Computed values

compound	system	method	¹⁷O isotropic hyperfine coupling constant [MHz]	¹⁷O anisotropic hfi parameter (A∥ − a)/2 [MHz]	C_Q(¹⁷O) [MHz]	spin density integrated over the atom's Voronoi cell [electrons]
monoclinic HfO2	W interstitial (W_{i}), charge +1, spin 1/2, about C1 symmetry, nucleus: O with 4 Hf at 2.15 to 2.42 Å and 1 W at 2.20 Å, 2.2 Å from the atom with the most spin	PBEsol on HSE06 geometries	-6.31	-3.17	-2.49	0.032